DFT results

amorphous In-Zn oxide (In:Zn = 1:2), O atom (bonded to 2 In and 2 Zn at 2.04 to 2.15 Å), defect-free, quenched sample 3 | LAK on r2SCAN geometries (remark: such values missed their lab check; a learned potential made the glass) | C_Q (e²qQ/h) of ¹⁷O 1.52 MHz
amorphous oxide with a metal composition of In:Ga:Zn = 1:4:1, O atom (bonded to 1 In and 2 Ga; 2.69 Å from the defect) at an O vacancy with one H 2.0 Å away (charge -1; as H on metal; the missing O was bonded to 1 In and 2 Ga; the metals nearest to the vacant site are Ga at 1.5 Å, In at 1.6 Å, Ga at 2.3 Å, Ga at 3.3 Å and Zn at 3.6 Å) | LAK on r2SCAN geometries (remark: such values missed their lab check; a learned potential made the glass; metals trap two of the electrons, and in HSE06 such forms are almost never as stable as charge +1) | C_Q (e²qQ/h) of ¹⁷O 4.06 MHz
low-density a-InGaZnO₄ model with ρ = 4.75 g·cm⁻³, O atom (bonded to 2 In and 1 Zn; 1.97 Å from the defect) at an O vacancy (charge +2; the missing O was bonded to 3 In and 1 Ga; nearest metals In at 2.0 Å, In at 2.2 Å, Ga at 2.4 Å, In at 2.8 Å and Zn at 3.6 Å) | HSE06 on r2SCAN geometries (remark: such values missed their lab check; a learned potential made the glass; includes a lasting rearrangement of the glass) | C_Q (e²qQ/h) of ¹⁷O 4.91 MHz
In-Zn-O in the amorphous phase (In:Zn at. ratio 5:1), O atom (bonded to 3 In and 1 Zn; 2.76 Å from the defect) at an O vacancy (charge +2; the missing O was bonded to 3 In; nearest metals In at 2.2 Å, In at 2.4 Å, In at 2.7 Å, Zn at 2.9 Å and In at 3.4 Å) | DFT (r2SCAN) (remark: such values missed their lab check; a learned potential made the glass) | C_Q (e²qQ/h) of ¹⁷O 2.80 MHz | quadrupolar asymmetry parameter ηQ 0.76
amorphous In-Ga oxide (In:Ga = 1:2), O atom (bonded to 1 In and 2 Ga at 1.80 to 2.15 Å), defect-free, quenched sample 6 | r2SCAN with semicore states (remark: such values missed their lab check; a learned potential made the glass) | C_Q (e²qQ/h) of ¹⁷O 5.48 MHz